tetragonal Zr<sub>2</sub>HfCN<sub>2</sub> in I4mm
functional: SevenNet-0 (machine-learned potential)
formation energy: -1.50 eV per atom

Ba2SrPbTi4O12 in Cm
functional: MACE-MPA-0 (machine-learned potential)
formation energy: -3.06 eV per atom

monoclinic CuAgF<sub>4</sub> in P2<sub>1</sub>/c, two-dimensional (2D) nanosheet, 1-layer-thick film
functional: PBE+D3(BJ)
formation energy: -1.12 eV per atom

tetragonal Cu<sub>2</sub>SiO<sub>4</sub> in I4<sub>1</sub>/amd
functional: DFT (PBEsol)
formation energy: -1.39 eV per atom